At the r²SCAN level, the neutral point defect Ir_{Sc} (11-fold site) in Sc₄IrCo₂ (R-3m) (28-atom supercell) shows an average outward displacement of the defect's nearest neighbors of -0.110 Å and a maximum displacement of a host atom from its unrelaxed position of 0.185 Å.
At the r2SCAN+rVV10 level, a free-standing 2D crystal of Sn₂HfSiO₆ (R3) (number of layers: 4) (remark: doubtful) shows an EA of 2.5 eV.
At the HSE level, Y₅Pd₄In(1 0 1) (P4/mmm) (film thickness 10.3 Å) (remark: doubtful: the cells may differ in a second way, such as a distortion that only some of them made, so their differences needn't come from the stated change) shows a WF of 3.6 eV.
At the GGA-PBEsol level, a (110) surface slab of MgAuSb (about 11 Å thick, orientation given in the ordered crystal's axes, with zinc in place of the outermost magnesium) shows an average nearest-neighbour interatomic distance of 2.709 Å, a z_max − z_min of the atomic positions of 9.574 Å and a minimum distance d_min from a substitution site to any atom in the rest of the slab of 2.620 Å.
At the r²SCAN level, W₃Cr(1 1 0) (Fm-3m) (film thickness 8.7 Å) shows an average nearest-neighbour interatomic distance of 2.596 Å, a film thickness measured between the outermost atomic centers of 6.555 Å and a shortest interatomic distance d_min of 2.546 Å.
At the r²SCAN level, the (11-20) surface of TaMoN (R3m) (4.4 Å film) shows an average nearest-neighbour interatomic distance of 2.014 Å, a film thickness measured between the outermost atomic centers of 3.146 Å and a shortest interatomic distance d_min of 1.924 Å.
At the HSE level, TiRuCoGe(1 1 0) (F-43m) (film thickness 6.3 Å) (remark: doubtful: it includes the strain energy of another functional's geometry) shows a surface energy of 2.1 J m⁻².
According to r²SCAN, the neutral point defect Va_{F} (site 2 of 3) in a sheet of MgV₂O₂F₈ (26-atom supercell) has a z_max − z_min of the atomic positions of 6.254 Å, an average outward displacement of the defect's nearest neighbors of 0.092 Å and a maximum displacement of a host atom from its unrelaxed position of 1.022 Å.
At the r²SCAN level, Ta₂Mo₂C₃(0 1 0) (C2/m) (film thickness 6.2 Å) shows an average nearest-neighbour interatomic distance of 2.064 Å, a film thickness measured between the outermost atomic centers of 4.727 Å and a shortest interatomic distance d_min of 1.997 Å.
At the BEEF-vdW level, a neutral Ar interstitial in CdIn4Sb4Se (Cm) (30-atom cell) shows a theoretical ε(lowest unoccupied) − ε(highest occupied) of 0.044 eV.
At the GGA-PBEsol level, ordered CaAuAs₀.₅Sb₀.₅ (P3m1) shows a min. optical phonon freq. at Γ (imag. as negative) of 53.21 cm^-1.
At the r²SCAN level, the point defect Y_{Zr} in Rb₂ZrCl₄Br₂ (C2/m) (substituted fraction x = 1/4) shows a lattice parameter along the a axis of 12.72 Å, a b lattice parameter of 7.434 Å, a length of lattice vector c of 7.433 Å, a mean distance between the dopant and its 6 nearest neighbours of 2.669 Å and a volume change per atom of 0.390 %.